Calculated properties

substitutional O at a site 1.8 Å below the Rh(100) surface (optimized geometry has O off its nominal site) was studied in rev-vdW-DF2 (remark: this method missed its lab check on pure metals; metastable, as the impurity lies over 1 eV lower away from the site), where its substitution energy ΔE_sub (O reservoir: H₂O gas minus H₂, Rh reservoir: solid Rh) equals 3.72 eV and its energy of the impurity at this site relative to the same kind of site 3.7 Å deep (negative means more stable here) equals 0.01 eV.
Within RPBE on rescaled rev-vdW-DF2 geometries, O_Ni in the outermost plane of δ-Ni₂Si(100) (Ni termination) (axis convention b < a < c, O relaxes away from the substitutional site) (remark: the same calculation in rev-vdW-DF2 missed its lab check on pure metals; the clean slab may be magnetic) is found to have a substitutional defect formation energy E_f (μ_O from gas-phase H₂O minus H₂, μ_Ni from the ferromagnetic elemental solid) of 0.74 eV.
Within BEEF-vdW on rescaled rev-vdW-DF2 geometries, Al replacing one Si atom in the outermost atomic layer of the Si-terminated (112) surface of tetragonal MoSi₂ (remark: the same calculation in rev-vdW-DF2 missed its lab check on pure metals) is found to have a reaction energy ΔE for host + Al(s) → Al-substituted host + Si(s) of -0.27 eV and an energy of the impurity at this site relative to the same kind of site 4.4 Å deep (negative means more stable here) of -0.44 eV.
In_Ru in the outermost atomic layer of Ru(101̄0) was studied in rev-vdW-DF2 (remark: this method missed its lab check on pure metals), where its ΔE for host + InH₃(g) → host with In in place of one Ru + 3/2 H₂(g) + Ru(s) equals -3.55 eV and its energy of the impurity at this site relative to the same kind of site 4.6 Å deep (negative means more stable here) equals -2.57 eV.
Si_Co antisite 4.3 Å below the Co/Si-terminated CoSi(100) surface was studied in rev-vdW-DF2 (remark: this method missed its lab check on pure metals; the clean slab may be magnetic), where its reaction energy for substituting Si for Co, consuming solid Si and forming ferromagnetic solid Co equals 2.60 eV.
Within BEEF-vdW on rescaled rev-vdW-DF2 geometries, In_Al in RuAl(100) (Al termination, depth 5.8 Å) (remark: the same calculation in rev-vdW-DF2 missed its lab check on pure metals) is found to have a ΔE for host + InH₃(g) → host with In in place of one Al + 3/2 H₂(g) + Al(s) of 0.14 eV.
Within rev-vdW-DF2, substitutional As at a site 2.5 Å below the Mo(111) surface (remark: this method missed its lab check on pure metals) is found to have a ΔE for host + AsH₃(g) → host with As in place of one Mo + 3/2 H₂(g) + Mo(s) of 0.04 eV and an energy of the impurity at this site relative to the same kind of site 5.2 Å deep (negative means more stable here) of 0.20 eV.
Within BEEF-vdW on rescaled rev-vdW-DF2 geometries, C_Rh in RhSi(011) (structure type MnP, Si termination, depth 3.3 Å) (axis convention b < a < c, C relaxes away from the substitutional site) (remark: the same calculation in rev-vdW-DF2 missed its lab check on pure metals; a whole plane shifted sideways, so it may depend on the slab's size) is found to have a substitution energy of C for Rh (C referenced to gas-phase CH₄ minus 2 H₂, Rh to solid Rh) of 4.93 eV.
P_Si in CoSi₂(111) (Si termination, depth 4.5 Å) was studied in r2SCAN+rVV10 on rescaled rev-vdW-DF2 geometries (remark: the same calculation in rev-vdW-DF2 missed its lab check on pure metals; the thin clean slab is slightly more stable with its upper planes slid), where its ΔE for host + PH₃(g) → host with P in place of one Si + 3/2 H₂(g) + Si(s) equals -0.13 eV and its energy of the impurity at this site relative to the same kind of site 6.1 Å deep (negative means more stable here) equals 0.01 eV.
Ga_Si in NiSi₂(111) (Si-terminated, top-plane site) was studied in r2SCAN+rVV10 on rescaled rev-vdW-DF2 geometries (remark: the same calculation in rev-vdW-DF2 missed its lab check on pure metals), where its ΔE for host + GaH₃(g) → host with Ga in place of one Si + 3/2 H₂(g) + Si(s) equals -1.79 eV and its energy of the impurity at this site relative to the same kind of site 4.6 Å deep (negative means more stable here) equals 0.07 eV.
Within rev-vdW-DF2, Zr in place of one Al atom in the top plane of the Al/Ir-terminated IrAl(110) surface (remark: this method missed its lab check on pure metals) is found to have a reaction energy ΔE for host + Zr(s) → Zr-substituted host + Al(s) of -0.34 eV and an energy of the impurity at this site relative to the same kind of site 4.4 Å deep (negative means more stable here) of -0.97 eV.
Within rev-vdW-DF2, substitutional Pt at a site 4.1 Å below the Cu(111) surface (remark: this method missed its lab check on pure metals) is found to have a reaction energy ΔE for host + Pt(s) → Pt-substituted host + Cu(s) of -0.58 eV.
Si-terminated TaSi₂(101̄2) with one Ta atom 4.2 Å below the surface replaced by Ag was studied in r2SCAN+rVV10 on rescaled rev-vdW-DF2 geometries (remark: the same calculation in rev-vdW-DF2 missed its lab check on pure metals), where its reaction energy ΔE for host + Ag(s) → Ag-substituted host + Ta(s) equals 4.07 eV.
one Ir atom replacing one Si atom 3.1 Å under the Si-terminated (111) face of TiSi₂ in the C54 structure (shortest axis a, longest axis c) was studied in RPBE on rescaled rev-vdW-DF2 geometries (remark: the same calculation in rev-vdW-DF2 missed its lab check on pure metals; the clean surface is partly reconstructed), where its reaction energy ΔE for host + Ir(s) → Ir-substituted host + Si(s) equals 0.17 eV and its energy of the impurity at this site relative to the same kind of site 4.4 Å deep (negative means more stable here) equals -0.27 eV.
substitutional Sb at a top-layer Al site of the Al/Ni-terminated NiAl(110) surface was studied in r2SCAN+rVV10 on rescaled rev-vdW-DF2 geometries (remark: the same calculation in rev-vdW-DF2 missed its lab check on pure metals), where its ΔE for host + SbH₃(g) → host with Sb in place of one Al + 3/2 H₂(g) + Al(s) equals -1.40 eV and its energy of the impurity at this site relative to the same kind of site 4.2 Å deep (negative means more stable here) equals -2.22 eV.
stepped Ir(211) with one Ir atom at a depth of 4.6 Å replaced by Sn was studied in BEEF-vdW on rescaled rev-vdW-DF2 geometries (remark: the same calculation in rev-vdW-DF2 missed its lab check on pure metals), where its substitution energy referenced to solid α-Sn and solid Ir equals 0.75 eV.
Within r2SCAN+rVV10 on rescaled rev-vdW-DF2 geometries, Ti in place of one Ni atom 0.5 Å below the Ni/Si-terminated NiSi(111) surface (axes b < a < c, Ti relaxes off the site) (remark: the same calculation in rev-vdW-DF2 missed its lab check on pure metals; a host atom moved far off its site; metastable, as a structure with a displaced host atom lies lower) is found to have a reaction energy for substituting Ti for Ni, consuming solid Ti and forming ferromagnetic solid Ni of 0.11 eV and an energy of the impurity at this site relative to the same kind of site 4.0 Å deep (negative means more stable here) of -1.17 eV.
Si-terminated NbSi₂(101̄2) with one Nb atom 1.2 Å below the surface replaced by Ga was studied in r2SCAN+rVV10 on rescaled rev-vdW-DF2 geometries (remark: the same calculation in rev-vdW-DF2 missed its lab check on pure metals), where its ΔE for host + GaH₃(g) → host with Ga in place of one Nb + 3/2 H₂(g) + Nb(s) equals 0.52 eV and its energy of the impurity at this site relative to the same kind of site 4.1 Å deep (negative means more stable here) equals -2.11 eV.
Cu in place of one Ru atom 0.2 Å below the Ru/Si-terminated CsCl-type RuSi(110) surface was studied in r2SCAN+rVV10 on rescaled rev-vdW-DF2 geometries (remark: the same calculation in rev-vdW-DF2 missed its lab check on pure metals), where its reaction energy ΔE for host + Cu(s) → Cu-substituted host + Ru(s) equals 1.16 eV and its energy of the impurity at this site relative to the same kind of site 4.2 Å deep (negative means more stable here) equals -1.33 eV.
C_Ti in the outermost atomic layer of Ti(0001) (optimized geometry has C off its nominal site) was studied in rev-vdW-DF2 (remark: this method missed its lab check on pure metals; magnetic, but relaxed without spin; a whole plane shifted sideways, so it may depend on the slab's size), where its substitution energy of C for Ti (C referenced to gas-phase CH₄ minus 2 H₂, Ti to solid Ti) equals 0.85 eV.
Mo_Sc in ScSi(010) (Sc-terminated, top-plane site) (axes c < a < b) was studied in RPBE on rescaled rev-vdW-DF2 geometries (remark: the same calculation in rev-vdW-DF2 missed its lab check on pure metals), where its reaction energy ΔE for host + Mo(s) → Mo-substituted host + Sc(s) equals 1.68 eV.
Within r2SCAN+rVV10 on rescaled rev-vdW-DF2 geometries, I in place of one Nb atom 4.6 Å below the Nb(110) surface (remark: the same calculation in rev-vdW-DF2 missed its lab check on pure metals) is found to have a substitutional formation energy E_f (μ_I from gaseous HI minus 1/2 H₂, μ_Nb from bulk solid Nb) of 0.88 eV.
Within r2SCAN+rVV10 on rescaled rev-vdW-DF2 geometries, Si-terminated IrSi(011) with one Ir atom 0.8 Å below the surface replaced by Ta (indexed with b < a < c) (remark: the same calculation in rev-vdW-DF2 missed its lab check on pure metals) is found to have a reaction energy ΔE for host + Ta(s) → Ta-substituted host + Ir(s) of 1.04 eV and an energy of the impurity at this site relative to the same kind of site 3.5 Å deep (negative means more stable here) of 0.26 eV.
substitutional P at the Ti site 3.8 Å below the Si/Ti-terminated Ti₅Si₃(0001) surface was studied in BEEF-vdW on rescaled rev-vdW-DF2 geometries (remark: the same calculation in rev-vdW-DF2 missed its lab check on pure metals), where its ΔE for host + PH₃(g) → host with P in place of one Ti + 3/2 H₂(g) + Ti(s) equals 1.82 eV.
the RhAl(110) slab with one Sn atom substituted at the Al site 2.2 Å below its Al/Rh-terminated surface was studied in RPBE on rescaled rev-vdW-DF2 geometries (remark: the same calculation in rev-vdW-DF2 missed its lab check on pure metals), where its substitution energy referenced to solid α-Sn and solid Al equals 1.92 eV and its energy of the impurity at this site relative to the same kind of site 4.3 Å deep (negative means more stable here) equals -0.24 eV.
F in place of one Si atom 2.5 Å below the Si-terminated tetragonal WSi2(112) surface was studied in BEEF-vdW on rescaled rev-vdW-DF2 geometries (remark: the same calculation in rev-vdW-DF2 missed its lab check on pure metals; metastable, as the impurity lies over 1 eV lower away from the site), where its substitutional formation energy E_f (μ_F from gaseous HF minus 1/2 H₂, μ_Si from bulk solid Si) equals 3.44 eV and its energy of the impurity at this site relative to the same kind of site 4.4 Å deep (negative means more stable here) equals -0.10 eV.
As in place of one Co atom in the top plane of the ferromagnetic Co(0001) surface was studied in rev-vdW-DF2 (remark: this method missed its lab check on pure metals), where its substitution energy of As for Co (As referenced to gas-phase AsH₃ minus 3/2 H₂, Co to ferromagnetic bulk Co) equals -2.25 eV and its energy of the impurity at this site relative to the same kind of site 4.0 Å deep (negative means more stable here) equals -1.46 eV.
P in place of one Ti atom 1.3 Å below the Al-terminated γ-TiAl(110) surface (indices of the four-atom cell) was studied in rev-vdW-DF2 (remark: this method missed its lab check on pure metals), where its ΔE for host + PH₃(g) → host with P in place of one Ti + 3/2 H₂(g) + Ti(s) equals -0.80 eV and its energy of the impurity at this site relative to the same kind of site 4.2 Å deep (negative means more stable here) equals -0.24 eV.
Within rev-vdW-DF2, Ni in place of one Ta atom 4.0 Å below the Al-terminated Al3Ta(110) surface (remark: this method missed its lab check on pure metals) is found to have an energy of substituting an atom from ferromagnetic solid nickel for tantalum, with the removed atom going to solid tantalum of 0.81 eV.
Within rev-vdW-DF2, Mo in place of one Ti atom 0.2 Å below the TiN(100) surface (remark: this method missed its lab check on pure metals; run without spin, though it may be magnetic) is found to have a reaction energy ΔE for host + Mo(s) → Mo-substituted host + Ti(s) of 2.96 eV and an energy of the impurity at this site relative to the same kind of site 4.2 Å deep (negative means more stable here) of -0.19 eV.